Computed values

| Formula | Case | Functional | Remark | Vertical transition level relative to the a-InGaZn4O7 valence band maximum, q = -1 → 0 [eV] | Franck-Condon shift in the final state of the -1 → 0 charge transition [eV] | Configuration coordinate displacement ΔQ for the 0/-1 transition [amu^½ Å] |
|---|---|---|---|---|---|---|
| substitutional Mg on an Hf site near the amorphous HfO2/amorphous InGaZn4O7 interface | 0.7 Å from interface 1 in a-HfO2, coordinated by 5 O | HSE06 | one site in one model; a metastable level; involves a charge at which the stack's own anions bond to each other; this method missed its lab check; includes rebonding | 0.22 | 1.67 | 7.7 |